Simulation summary

Pd-doped Mo at 900 K by r2SCAN => Gibbs free energy of grain boundary segregation -1.103 eV, minimum segregation energy -1.634 eV, ΔV per solute atom -0.626 Å^3
R-3m Bi (0001) grown on I-42d ZnGeP2 (110) by r2SCAN+rVV10 => shortest nearest-neighbour distance across the interface 2.87 angstrom, interfacial dipole -1.09 eV